Calculated properties

- V3Al (P4/mmm): DFT (PBEsol) DOS within ~0.2 eV of E_F 0.731 states/eV per atom, avg. Fermi velocity v_F 2.890 10⁵ m/s
- Ni4PtFe2 (Cm), (010) slab, 3.9 Å thick film: r2SCAN meta-GGA DOS within ~0.2 eV of E_F 0.644 states/eV per atom, DOS spin polarization near E_F -54.72 %, largest atomic spin magnetic moment 3.289 μ_B
- Ti2NbC3 (P-3m1), (11-20) slab, 9.2 Å thick film: HSEsol DOS within ~0.2 eV of E_F 0.259 states/eV per atom
- Au2In (Cmc21), (100) surface, 6.6 Å film: HSE06 hybrid DFT (remark: doubtful: the cells may differ in a second way, such as a distortion that only some of them made, so their differences needn't come from the stated change) DOS within ~0.2 eV of E_F 0.318 states/eV per atom
- TaZr2Si2 (P4/mbm), (100) slab, 6.8 Å thick film: DFT (PBEsol) DOS within ~0.2 eV of E_F 1.053 states/eV per atom
- Hf2Mn3Ge (P63/mmc), (10-10) surface, 8.5 Å film: HSE06 hybrid DFT DOS within ~0.2 eV of E_F 0.530 states/eV per atom, DOS spin polarization near E_F -36.23 %, largest atomic spin magnetic moment 4.123 μ_B
- Ag3Zr2 (P4/nmm), (100) slab, 5.2 Å thick film: mBEEF DOS within ~0.2 eV of E_F 0.890 states/eV per atom
- Ta5Sb4 (I4/m): HSE06 hybrid DFT DOS within ~0.2 eV of E_F 0.337 states/eV per atom
- PbPd2Ce2 (P4/mbm), (100) slab, 3.9 Å thick film: HSEsol DOS within ~0.2 eV of E_F 1.183 states/eV per atom
- Ni3Co4 (Immm), (100) slab, 6.1 Å thick film: r2SCAN+rVV10 DOS within ~0.2 eV of E_F 0.730 states/eV per atom, DOS spin polarization near E_F -72.55 %, largest atomic spin magnetic moment 2.107 μ_B
- GaRu2W (P4/mmm): r2SCAN+SOC DOS within ~0.2 eV of E_F 0.589 states/eV per atom, avg. Fermi velocity v_F 4.851 10⁵ m/s
- ScBa2O4 (I4/mmm), (001) slab, 19.8 Å thick film: AM05 DOS within ~0.2 eV of E_F 1.203 states/eV per atom
- Mo2WSi6 (Fmmm): TASK DOS within ~0.2 eV of E_F 0.059 states/eV per atom
- Pd3Ni7 (C2/m), (110) surface, 10.4 Å film: r2SCAN meta-GGA DOS within ~0.2 eV of E_F 0.937 states/eV per atom, DOS spin polarization near E_F -69.86 %, largest atomic spin magnetic moment 0.982 μ_B
- MoUC2 (Pnma), (001) slab, 11.0 Å thick film: HSE06 hybrid DFT DOS within ~0.2 eV of E_F 0.409 states/eV per atom
- SrPdCuGe2 (I-4m2), (100) surface, 6.5 Å film: HSE06 hybrid DFT DOS within ~0.2 eV of E_F 0.478 states/eV per atom